Simulation summary

[r2SCAN+rVV10//rev-vdW-DF2] the reaction CH3C(CH2)N* → CH3CCH2* + N* on N-terminated ε-TaN(10-11) (remark: the same calculation in rev-vdW-DF2 missed its lab check): intrinsic activation energy of the surface step, from the adsorbed reactant = 1.79 eV
[rev-vdW-DF2] reaction Al(C2H5)2(MeCp)* → Al(C2H5)2* + (MeCp)* on Al/Sc-terminated Al3Sc(111) (remark: this method missed its lab check): intrinsic activation energy of the surface step, from the adsorbed reactant = 0.15 eV, saddle-point energy with respect to the gaseous reactant = -1.52 eV
[RPBE//rev-vdW-DF2] the reaction Cu(iPr-amd)* → Cu* + iPr-amd* on Cu(111), iPr-amd: N,N'-diisopropylacetamidinate: intrinsic activation energy of the surface step, from the adsorbed reactant = 0.73 eV, saddle-point energy with respect to the gaseous reactant = -0.44 eV
[RPBE//rev-vdW-DF2] the reaction H2* → 2 H* on Rh(111) precovered with 3.0 PF3 per nm², 1.01 nm² cell (remark: it may split as it lands): intrinsic activation energy of the surface step, from the adsorbed reactant = 0.02 eV
[RPBE//rev-vdW-DF2] bond scission of adsorbed CH₃CH₂CHCH₂ that gives CH₃CHCHCH₂* and H* on ruthenium (101̄5): intrinsic activation energy of the surface step, from the adsorbed reactant = 0.17 eV, saddle-point energy with respect to the gaseous reactant = -0.72 eV
[RPBE//rev-vdW-DF2] SiCl₄* → SiCl₃* + Cl* on C49 TiSi₂(021) (Si-terminated, a < c < b setting) (remark: DFT didn't follow the whole path; the reactant is unbound in this method, so this means little): intrinsic activation energy of the surface step, from the adsorbed reactant = 0.99 eV
[optB88-vdW//rev-vdW-DF2] the reaction AlH(Cp)* → AlH* + (Cp)* on Al-terminated RuAl(100) (remark: the same calculation in rev-vdW-DF2 missed its lab check; DFT didn't follow the whole path): intrinsic activation energy of the surface step, from the adsorbed reactant = 0.36 eV
[rev-vdW-DF2] MoSi₂(101̄1) surface reaction MoO₂Cl* → MoOCl* + O* (hexagonal crystal structure, Si-terminated slab) (remark: this method missed its lab check; only an estimate, as no saddle converged): intrinsic activation energy of the surface step, from the adsorbed reactant = 0.66 eV
[RPBE//rev-vdW-DF2] splitting of CCCC* into 2 C2* on the IrSi(011) slab terminated by Si atoms (axes ordered b < a < c): intrinsic activation energy of the surface step, from the adsorbed reactant = 1.69 eV
[r2SCAN+rVV10//rev-vdW-DF2] splitting of adsorbed CH₃CH₂CHC into adsorbed CH₃CHCHC and one hydrogen adatom on the silicon-terminated (210) face of TiSi (axis lengths b < c < a) (remark: the same calculation in rev-vdW-DF2 missed its lab check): intrinsic activation energy of the surface step, from the adsorbed reactant = 0.37 eV
[r2SCAN+rVV10//rev-vdW-DF2] reaction Ir(CH3C(O)CHC(CH2)O)(acac)2* → Ir(acac)2* + CH3C(O)CHC(CH2)O* on Al/Ir-terminated IrAl(110), acac: acetylacetonate (remark: the same calculation in rev-vdW-DF2 missed its lab check; the barrier may be far too high, as the path may not begin at the reactant's lowest pose; only an estimate, as no saddle converged): intrinsic activation energy of the surface step, from the adsorbed reactant = 0.65 eV
[rev-vdW-DF2] the reaction Al(CH2CHCH2)I* → AlI* + CH2CHCH2* on Al/Ni-terminated NiAl(110) (remark: this method missed its lab check; the saddle has no imaginary mode on a rigid slab): intrinsic activation energy of the surface step, from the adsorbed reactant = 0.43 eV
[optB88-vdW//rev-vdW-DF2] the reaction BH3* → BH2* + H* on Mo(110) precovered with 8.0 O per nm², 1.12 nm² cell (remark: the same calculation in rev-vdW-DF2 missed its lab check on clean surfaces' barriers; the layer rearranges into a higher form than its reference, and a lower one may exist): intrinsic activation energy of the surface step, from the adsorbed reactant = 0.29 eV
[RPBE//rev-vdW-DF2] SiH₃SiH₂SiH₂* → SiH₃SiH₂* + SiH₂* on Si-terminated NbSi₂(101̄2): intrinsic activation energy of the surface step, from the adsorbed reactant = 0.26 eV
[r2SCAN+rVV10//rev-vdW-DF2] CH₂NCH₂* ⟶ CH₂NCH* + H* at the Ni-terminated (100) facet of δ-phase Ni₂Si (lattice constants b < a < c) (remark: the same calculation in rev-vdW-DF2 missed its lab check): intrinsic activation energy of the surface step, from the adsorbed reactant = 0.79 eV
[rev-vdW-DF2] bond scission of adsorbed CH₃CH₂CH₂CH₂ that gives CH₃CH₂CHCH₂* and H* on iridium (111) (remark: this method missed its lab check): intrinsic activation energy of the surface step, from the adsorbed reactant = 0.43 eV
[optB88-vdW//rev-vdW-DF2] cleavage of hydrogen from surface-bound CH₃CHCH₂, with CH₃CHCH and H both staying adsorbed, on Mo₃Si(110) terminated by silicon (remark: the same calculation in rev-vdW-DF2 missed its lab check): intrinsic activation energy of the surface step, from the adsorbed reactant = 0.70 eV, saddle-point energy with respect to the gaseous reactant = -0.02 eV
[RPBE//rev-vdW-DF2] CH₂C(ads) → CHC(ads) + H(ads) on Si-terminated tetragonal WSi₂(112) (remark: the surface itself rearranges): intrinsic activation energy of the surface step, from the adsorbed reactant = 1.09 eV
[RPBE//rev-vdW-DF2] dissociation of adsorbed SiH₄ into adsorbed SiH₃ and H on Ni/Si-terminated NiSi(111) at a preadsorbed Si coverage of 2.6 nm⁻², slab cell with a surface area of 1.16 nm² (remark: the reactant is unbound in this method, so this means little): intrinsic activation energy of the surface step, from the adsorbed reactant = 0.52 eV
[optB88-vdW//rev-vdW-DF2] the reaction Si(CH3)(OCH(CH2N(CH3)2)(CH3))* → SiOCH(CH2N(CH3)2)(CH3)* + CH3* on Ni(111) (remark: the same calculation in rev-vdW-DF2 missed its lab check): intrinsic activation energy of the surface step, from the adsorbed reactant = 1.04 eV
[r2SCAN+rVV10//rev-vdW-DF2] the reaction Al(N(CH3)2)2Cl* → Al(N(CH3)2)Cl* + N(CH3)2* on Al/Co-terminated CoAl(110) (remark: the same calculation in rev-vdW-DF2 missed its lab check; the barrier may be far too high, as the path may not begin at the reactant's lowest pose; the slab's lower magnetic state isn't used): intrinsic activation energy of the surface step, from the adsorbed reactant = 0.27 eV, saddle-point energy with respect to the gaseous reactant = -2.42 eV
[RPBE//rev-vdW-DF2] Mo(NH)(PF₃)₃(ad) → MoN(PF₃)₃(ad) + H(ad) on β-Mo₂N(001) (Mo/N-terminated): intrinsic activation energy of the surface step, from the adsorbed reactant = 1.24 eV
[rev-vdW-DF2] the reaction C2H5* → C2H4* + H* on Si-terminated NiSi2(111) (remark: this method missed its lab check): intrinsic activation energy of the surface step, from the adsorbed reactant = 1.76 eV
[optB88-vdW//rev-vdW-DF2] elementary step *HfNF → *HfF + *N on the Hf/N-terminated (100) facet of HfN (remark: the same calculation in rev-vdW-DF2 missed its lab check; the saddle has no imaginary mode on a rigid slab; the program warned about an electronic state): intrinsic activation energy of the surface step, from the adsorbed reactant = 3.15 eV